crystal  symmetry  case  functional  remark  result
Ge2Si  C2/m  neutral Ge-on-Si antisite, under +0.5% of biaxial strain in the (001) plane ({311} on the underlying cubic axes), 36-atom cell  DFT (PBE)  -  theoretical largest gap near E<sub>F</sub> 0.509 eV; theoretical E<sub>LUMO</sub> − E<sub>HOMO</sub> 0.509 eV
FeNiGeSi  P2<sub>1</sub>  (100) surface plane, film thickness 13.6 Å  SevenNet-0 (machine-learned potential)  -  surface energy σ 0.7 J/m²
InAlN<sub>2</sub>  R-3m  (11-20) surface plane, film thickness 9.2 Å  DFT (LDA)  -  work function 4.8 eV
SiGeO<sub>4</sub>  P2<sub>1</sub>  -  DFT (PBEsol)  -  theoretical direct band gap 4.433 eV
Ge2Si5  C2/m  neutral Ge-on-Si antisite (site 2 of 5), 42-atom cell  DFT (PBEsol)  -  average outward relaxation of the first-neighbor shell around the defect 0.039 Å; largest displacement of a host atom 0.040 Å
MgZnTe<sub>2</sub>  R3m  (11-20) surface plane, film thickness 11.0 Å  HSE06@PBE  -  theoretical E<sub>g</sub> 2.7 eV
Ni<sub>3</sub>CuSn<sub>2</sub>  P-6m2  (11-20) surface plane, film thickness 8.6 Å  DFT (r2SCAN)  doubtful: it includes the strain energy of another functional's geometry  surface energy σ 1.0 J/m²
gallium(III) phosphide  R-3m  neutral V<sub>Ga</sub> center, 28-atom simulation cell, P-rich chemical potentials  PET-MAD-S 1.6 (machine-learned potential)  -  E<sub>f</sub> 2.0 eV